MnNi2Zn [Pmmm], +3% shear strain between [010] and [100] by PBE+rVV10L → density of states within about 0.2 eV of the Fermi energy 0.439 states/eV per atom, avg. Fermi velocity vF 4.507 10⁵ m/s, spin polarization around the Fermi energy 3.24 %, highest spin magnetic moment among all atomic sites 3.374 Bohr magnetons, ΔE vs. the undeformed cell 4.029 meV per atom, τ_shear 3.599 GPa